{"formula": "intermetallic LaY3", "sg": "P-6m2", "xc": "r2SCAN+SOC", "average volume per atom [Å3/atom]": 34.7}
{"formula": "LiRuBi2O6", "sg": "R3", "xc": "LDA", "remark": "not the ground state; doubtful", "average volume per atom [Å3/atom]": 11.8}
{"formula": "Sc2SnAs", "sg": "R-3m", "xc": "PBEsol", "average volume per atom [Å3/atom]": 21.9}
{"formula": "LiMgLaPd2", "sg": "F222", "xc": "r2SCAN+SOC", "average volume per atom [Å3/atom]": 20.4}